DFT results

We ran DFT-PBEsol on MgGeN2 (magnesium germanium nitride) (P2_1/c) (-1% biaxial strain in the (010) plane) and found that its distance from nitrogen to the furthest atom in its first coordination sphere is 2.123 Å and its lattice strain perpendicular to the (010) planes is 1.072 %.